Crystal  System  Method  Remark  Result
clean W(110)  reaction Y(MeCp)3 → C18H20Y* + H* (by C-H scission; Y(MeCp)3 = tris(methylcyclopentadienyl)yttrium) at a full inhibitor layer of (dimethylamino)trimethylsilane (bound by SiMe3(NMe2) → SiC5H14N* + ½ H2; 2.0 per nm²), less one molecule per cell,, 1.48 nm² cell, gas at 10 Pa  transition-state theory on r2SCAN+rVV10  not checked against measurements; with estimated vibrations  Arrhenius activation energy of the reaction from the adsorbed state (250 °C) 1.12 eV; log10 of the prefactor of the reaction from the adsorbed state in s⁻¹ (250 °C) 13.1; log10 of the rate constant of the reaction from the adsorbed state in s⁻¹ (250 °C) 2.3; log10 of the reverse rate constant in s⁻¹ (250 °C) 1.8; log10 of the reaction probability per collision (250 °C) 0.0
low-cristobalite SiO2(101) carrying 4.9 single (non-geminal) silanols per nm²  reaction Ru(PhEt)(Et-chd) → Ru(PhEt)* + Et-chd (with further changes of bonds; Ru(PhEt)(Et-chd) = (1-ethyl-1,4-cyclohexadiene)(ethylbenzene)ruthenium), 1.63 nm² cell, gas at 10 Pa  transition-state theory on r2SCAN+rVV10  this method missed its lab check on sticking probabilities; a lower path may exist; other bonds change too; the saddle covers only part of the step; the saddle may be that of another motion; with estimated vibrations  Arrhenius activation energy of the reaction from the adsorbed state (250 °C) 1.82 eV; log10 of the prefactor of the reaction from the adsorbed state in s⁻¹ (250 °C) 12.7; log10 of the rate constant of the reaction from the adsorbed state in s⁻¹ (250 °C) -4.8; log10 of the reverse rate constant in s⁻¹ (250 °C) 8.2; log10 of the reaction probability per collision (250 °C) -14.9
bare Cu(111)  reaction Ru(PhEt)(Et-chd) → Ru(PhEt)* + Et-chd* (Ru(PhEt)(Et-chd) = (1-ethyl-1,4-cyclohexadiene)(ethylbenzene)ruthenium) at a full inhibitor layer of aniline (bound by aniline → C6H6N* + ½ H2; 5.4 per nm²), 1.48 nm² cell, gas at 10 Pa  transition-state theory on rev-vdW-DF2//r2SCAN+rVV10  not checked against measurements; a surface atom is drawn up, over an unknown barrier; from a constrained structure, not a true saddle; with estimated vibrations  Arrhenius activation energy of the reaction from the adsorbed state (250 °C) 3.67 eV; log10 of the rate constant of the reaction from the adsorbed state in s⁻¹ (250 °C) -19.5; log10 of the reaction probability per collision (250 °C) -33.6
bare TiSi2(001) in the C54 phase  reaction C5H4N* + H2 → pyridine + H* at a full inhibitor layer of pyridine (bound by pyridine → C5H4N* + H*; 3.8 per nm²), 1.57 nm² cell, gas at 10 Pa  transition-state theory on r2SCAN+rVV10  this method missed its lab check on layers' densities and losses; a higher saddle may lie on the way; may be too slow, as its settled product isn't used; other bonds change too; the slab has a lower form  Arrhenius activation energy of the reaction from the adsorbed state (250 °C) 1.33 eV; log10 of the prefactor of the reaction from the adsorbed state in s⁻¹ (250 °C) 13.0; log10 of the rate constant of the reaction from the adsorbed state in s⁻¹ (250 °C) 0.2; log10 of the reverse rate constant in s⁻¹ (250 °C) 6.3; log10 of the reaction probability per collision (250 °C) -15.6
β-Si3N4(0001) with 6.0 OH and 6.0 NH per nm², carrying the product of Mo(cht)(CO)3 → Mo(cht)(CO)2* + CO  reaction Mo(cht)(CO)2* + H2 → Mo(cht)(CO)2(H2) (which leaves the surface), 1.50 nm² cell, gas at 10 Pa  transition-state theory on rev-vdW-DF2//r2SCAN+rVV10  not checked against measurements; the precursor's own reaction is doubtful; the slab has a lower form  Arrhenius activation energy of the reaction from the adsorbed state (250 °C) 0.67 eV; log10 of the rate constant of the reaction from the adsorbed state in s⁻¹ (250 °C) 5.1; log10 of the reverse rate constant in s⁻¹ (250 °C) 8.3; log10 of the reaction probability per collision (250 °C) -7.8
TiN (100), bare  reaction MoO2(acac)2 → C10H13MoO6* + H* (by C-H scission, on the surface's metal atoms; MoO2(acac)2 = bis(acetylacetonato)dioxomolybdenum) at a full inhibitor layer of aniline (bound by aniline → C6H6N* + ½ H2; 4.5 per nm²), 1.78 nm² cell, gas at 10 Pa  transition-state theory on optB88-vdW//r2SCAN+rVV10  not checked against measurements; from a constrained structure, not a true saddle; its electronic state is in doubt; with estimated vibrations  Arrhenius activation energy of the reaction from the adsorbed state (250 °C) 3.31 eV; log10 of the rate constant of the reaction from the adsorbed state in s⁻¹ (250 °C) -22.8; log10 of the reaction probability per collision (250 °C) -34.2
Si(100)-(2×1) with H-Si-Si-H surface dimers (one H per dimer atom)  reaction C4H10O3P* + H2O → BuPO3H2 + OH* at a full inhibitor layer of butylphosphonic acid (bound by BuPO3H2 + H* → PC4H10O3* + H2; 5.1 per nm²), 1.18 nm² cell, gas at 10 Pa  transition-state theory on rev-vdW-DF2//r2SCAN+rVV10  r2SCAN+rVV10 missed its lab check on layers' densities and losses  Arrhenius activation energy of the reaction from the adsorbed state (250 °C) 0.87 eV; log10 of the rate constant of the reaction from the adsorbed state in s⁻¹ (250 °C) 3.5; log10 of the reverse rate constant in s⁻¹ (250 °C) 0.5; Arrhenius activation energy of desorption of the gaseous product (250 °C) 1.13 eV; log10 of the rate constant of desorption of the gaseous product in s⁻¹ (250 °C) 9.9; log10 of the reaction probability per collision (250 °C) -10.1
clean Pt(111)  reaction [C4H9S]* + MoCl5 → Cl* + [C4H9S]MoCl4 at a full inhibitor layer of butanethiol (bound by BuSH → C4H9S* + ½ H2; 5.4 per nm²), 1.67 nm² cell, gas at 10 Pa  transition-state theory on rev-vdW-DF2//r2SCAN+rVV10  not checked against measurements; a lower path may exist; each molecule is taken to wait as the bound ion; from a constrained structure, not a true saddle; the adsorbed precursor is ionized, so this holds only at about one per cell; the top may be a constrained point on the way into the layer; with estimated vibrations  Arrhenius activation energy of the reaction from the adsorbed state (400 °C) 2.35 eV; log10 of the rate constant of the reaction from the adsorbed state in s⁻¹ (400 °C) -5.7
fluorine-functionalized amorphous HfO2 at a coverage of 6.7 F/nm²  reaction MoOCl4 → MoOCl3* + Cl* (with one of the surface's O pulled off it and onto the Mo in the product's settled form), 1.19 nm² cell, gas at 10 Pa  transition-state theory on optB88-vdW//r2SCAN+rVV10  r2SCAN+rVV10 missed its lab check on sticking probabilities; a lower path may exist; an unconfirmed saddle; one patch of a glass that a learned potential made; the slab has a lower form; with estimated vibrations  Arrhenius activation energy of the reaction from the adsorbed state (250 °C) 0.94 eV; log10 of the rate constant of the reaction from the adsorbed state in s⁻¹ (250 °C) 3.8; log10 of the reverse rate constant in s⁻¹ (250 °C) 0.6; log10 of the forward rate per site in s⁻¹, ignoring the reverse reaction (250 °C) 3.5
clean Ru(0001)  reaction Ru(EtCp)2 → C14H17Ru* + H* (by C-H scission; Ru(EtCp)2 = bis(ethylcyclopentadienyl)ruthenium) at a full inhibitor layer of CF3C2H4SH (bound by CF3C2H4SH → C3H4SF3* + ½ H2; 5.7 per nm²), less one molecule per cell,, 1.57 nm² cell, gas at 10 Pa  transition-state theory on rev-vdW-DF2//r2SCAN+rVV10  not checked against measurements; the reference layer relaxed to a lower form; with estimated vibrations  Arrhenius activation energy of the reaction from the adsorbed state (250 °C) 1.61 eV; log10 of the rate constant of the reaction from the adsorbed state in s⁻¹ (250 °C) -2.7; log10 of the reverse rate constant in s⁻¹ (250 °C) 9.9; log10 of the reaction probability per collision (250 °C) -16.0
amorphous WO3 with an OH density of 4.1 nm⁻², as a model of native W oxide  reaction C4H10O3P* + H2O → BuPO3H2 + OH* at a full inhibitor layer of butylphosphonic acid (bound by BuPO3H2 + OH* → PC4H10O3* + H2O; 1.4 per nm²), 1.46 nm² cell, gas at 10 Pa  transition-state theory on rev-vdW-DF2//r2SCAN+rVV10  r2SCAN+rVV10 missed its lab check on layers' densities and losses; an approximate top, which may be no true saddle; an unconfirmed saddle; one patch of a glass that a learned potential made; with estimated vibrations  Arrhenius activation energy of the reaction from the adsorbed state (250 °C) 1.97 eV; log10 of the rate constant of the reaction from the adsorbed state in s⁻¹ (250 °C) -3.8; log10 of the reverse rate constant in s⁻¹ (250 °C) 0.3; log10 of the reaction probability per collision (250 °C) -15.4
hydroxylated hexagonal La2O3(0001), with 10.0 OH per nm²  reaction O-H* + Ru(EtCp)2 → O-Ru(EtCp)* + EtCpH (Ru(EtCp)2 = bis(ethylcyclopentadienyl)ruthenium), 1.20 nm² cell, gas at 10 Pa  transition-state theory on rev-vdW-DF2//r2SCAN+rVV10  this method missed its lab check on sticking probabilities; the slab has a lower form; the surface has many forms, and lower ones may exist  Arrhenius activation energy of the reaction from the adsorbed state (250 °C) 2.13 eV; log10 of the rate constant of the reaction from the adsorbed state in s⁻¹ (250 °C) -8.3; log10 of the reverse rate constant in s⁻¹ (250 °C) 10.3; log10 of the reaction probability per collision (250 °C) -19.3
bare cubic TaN(100), distorted  reaction [C2H6N]* + HfCl4 → Cl* + [C2H6N]HfCl3 at a full inhibitor layer of bis(dimethylamino)dimethylsilane (bound by SiMe2(NMe2)2 → SiC4H12N* + C2H6N*; 1.3 per nm²), 1.54 nm² cell, gas at 10 Pa  transition-state theory on optB88-vdW//r2SCAN+rVV10  not checked against measurements; from a constrained structure, not a true saddle; its electronic state is in doubt; the ideal slab's distortion is peculiar to this cell; the true top may be higher; with estimated vibrations  Arrhenius activation energy of the reaction from the adsorbed state (250 °C) 1.25 eV; log10 of the rate constant of the reaction from the adsorbed state in s⁻¹ (250 °C) 1.1; log10 of the reaction probability per collision (250 °C) -4.6
clean Rh(111)  reaction Hf(NMe2)4 → C8H23HfN4* + H* (by C-H scission; Hf(NMe2)4 = tetrakis(dimethylamido)hafnium) at a full inhibitor layer of (dimethylamino)trimethylsilane (bound by SiMe3(NMe2) → SiC5H14N* + ½ H2; 2.0 per nm²), less one molecule per cell,, 0.99 nm² cell, gas at 10 Pa  transition-state theory on rev-vdW-DF2//r2SCAN+rVV10  not checked against measurements; its electronic state is in doubt; r2SCAN+rVV10's magnetism here may be an artefact; with estimated vibrations  Arrhenius activation energy of the reaction from the adsorbed state (250 °C) 0.25 eV; log10 of the rate constant of the reaction from the adsorbed state in s⁻¹ (250 °C) 6.1; log10 of the reverse rate constant in s⁻¹ (250 °C) 6.8; log10 of the reaction probability per collision (250 °C) -4.3
amorphous InGaZnO4 with 6.9 OH per nm²  reaction Mo(PhEt)2 → Mo(PhEt)* + PhEt (Mo(PhEt)2 = bis(ethylbenzene)molybdenum), 1.16 nm² cell, gas at 10 Pa  transition-state theory on rev-vdW-DF2//r2SCAN+rVV10  this method missed its lab check on sticking probabilities; a lower path may exist; an electron probably moves on adsorption; crowded by its periodic images; one patch of a glass that a learned potential made; the slab has a lower form  Arrhenius activation energy of the reaction from the adsorbed state (250 °C) 1.54 eV; log10 of the rate constant of the reaction from the adsorbed state in s⁻¹ (250 °C) -1.6
amorphous MoO3 with 4.1 OH per nm² (a model of molybdenum's native oxide)  reaction C4H12NSi* + H2 → C4H13NSi + H* at a full inhibitor layer of bis(dimethylamino)dimethylsilane (bound by SiMe2(NMe2)2 + H* → SiC4H12N* + C2H7N; 2.0 per nm²), 1.46 nm² cell, gas at 10 Pa  transition-state theory on rev-vdW-DF2//r2SCAN+rVV10  r2SCAN+rVV10 missed its lab check on layers' densities and losses; from a constrained structure, not a true saddle; one patch of a glass that a learned potential made; with estimated vibrations  Arrhenius activation energy of the reaction from the adsorbed state (250 °C) 1.76 eV; log10 of the rate constant of the reaction from the adsorbed state in s⁻¹ (250 °C) -4.8; log10 of the reaction probability per collision (250 °C) -17.6